Calculated properties

| formula | case | theory | remark | initial-state Zn 1s core-level binding energy shift relative to the Zn average in the defect-free film [eV] | defect-induced initial-state shift in the Zn 1s binding energy of the same atom [eV] |
|---|---|---|---|---|---|
| underdense amorphous InGaZnO4 of density 4.75 g/cm³ | Zn atom (neighbours O at 1.82, 1.89 and 2.06 Å; nearest metal Ga at 2.97 Å; 1.95 Å from the defect) at an O vacancy (charge +2; the missing O was bonded to 1 In, 1 Ga and 2 Zn; nearest metals Zn at 2.0 Å, Ga at 2.1 Å, Zn at 2.1 Å, In at 2.9 Å and Zn at 3.1 Å) | DFT (r2SCAN) | not checked against measurements; a learned potential made the glass; without the cell's charged background, about 0.2 eV higher per unit of positive charge; with the core hole its sign may differ | 1.53 | 1.26 |